First-principles data

bare a-InGaZnO$_{4}$, surface In atom (bonded to 4 O, and to F of the adsorbate; 4.1 Å below the adsorbate-free surface's top heavy atom) beside reacted HF (split into F (on In and Zn) and H (on O)), surface coverage 0.86 nm⁻² | PBEsol ΔSCF on r²SCAN+rVV10 geometries (remark: its lab check passed, but had no case like this; one small patch, and a learned potential made the glass; its calibration, in a metal, may not carry over; other products may be lower) | indium 3d5/2 ionisation energy referred to the adsorbate-free surface's vacuum level after calibration against a single measured line: 450.53 eV